Simulation summary

crystal	system	method	remark	Ge 3d5/2 binding energy (referenced to the vacuum level of the adsorbate-free surface, calibrated to one measured line) [eV]	ΔE$_{B}$(Ge 3d5/2) relative to the substrate line [eV]
p(2×2) asymmetric-dimer reconstruction of clean Ge(100)	surface Ge atom (bonded to H and 3 Ge; 0.5 Å below the adsorbate-free surface's top heavy atom) beside reacted AsH3 (split into AsH2 (on Ge) and H (on Ge)), at a coverage of 0.78/nm²	PBEsol ΔSCF on r2SCAN+rVV10 geometries	its lab check passed, but had no case like this; a 3p hole stands in for the 3d one; other products may be lower	33.98	0.15